Ni(111) (clean surface), ordered monolayer of the amine C18H39N (R-NH2 → RNH2*, R = octadecyl), 5.5 molecules/nm², 2 per cell
functional: BEEF-vdW on rev-vdW-DF2 geometries
remark: not checked against measurements; uncertain by about 0.2 μB
change in spin moment of the ferromagnetic slab upon adsorption: -0.2 μB per molecule